Computed values

r2SCAN, quasi-harmonic to first order run on SrZnO2 (Pnma, orthorhombic) finished: r2SCAN-calculated average linear thermal expansivity at T = 300 K = 11.5 ×10⁻⁶ K⁻¹, mean α_L (r²SCAN, 300–1000 K) = 12.7 ×10⁻⁶ K⁻¹, mode-averaged Grüneisen parameter at 300 K calculated with the r²SCAN functional = 1.36, (∂P/∂T)_V at 300 K (r2SCAN) = 3.48 MPa/K
r2SCAN, quasi-harmonic to first order run on Rb4OBr2 (I4/mmm, tetragonal) finished: r2SCAN-calculated average linear thermal expansivity at T = 300 K = 42.1 ×10⁻⁶ K⁻¹, mode-averaged Grüneisen parameter at 300 K calculated with the r²SCAN functional = 1.72, (∂P/∂T)_V at 300 K (r2SCAN) = 1.89 MPa/K